Computed values

compound	system	method	remark	result
H interstitial near the interface between HfO2/SiO2 and Si0.75Ge0.25(001) strained to Si	0.3 Å into the amorphous SiO2 from interface 4, the lower (001) face of Si0.75Ge0.25 against SiO2, bonded to 1 O at charge +1, bonded to 1 Si at charge -1	TASK	one site in one model; a metastable level in HSE06; its rebonding leaves an atom further out short of a bond; its depth differs with its charge; the same calculation in HSE06 missed its lab check	thermodynamic charge-state transition energy (+1/0) from the valence band top of Si0.75Ge0.25 0.63 eV
SiO2 on Si0.75Ge0.25(110) with the in-plane lattice parameter of the Si0.75Ge0.25 fixed to that of Si	Si dangling bond (backed by three Si, a centre of the Pb family) with added O near the interface, at a depth of 0.8 Å in the Si0.75Ge0.25 from interface 2	TASK	one site in one model; one charge is only metastable; a lower structure may be missing; the passivant also bonds to other atoms; the defect moves or rebonds away from this site; a nearby site is lower; a lower state of another sort isn't counted; the same calculation in HSE06 missed its lab check	thermodynamic charge-state transition energy (0/-1) from the valence band top of Si0.75Ge0.25 1.18 eV